First-principles data

- bare Cu(100), ordered monolayer of the carboxylic acid C7H6O2 (R-COOH → RCOO* + ½ H2, R = phenyl), 3.94 molecules per nm², 2 per cell: rev-vdW-DF2 (remark: not checked against measurements) grafting energy per molecule from the vapour onto the ungrafted surface (favourable when negative) -1.25 eV, reaction energy per unit area relative to the uncoated surface and gas-phase molecules (negative = favorable) -4.9 eV/nm², work function Φ of the uncoated substrate 4.84 eV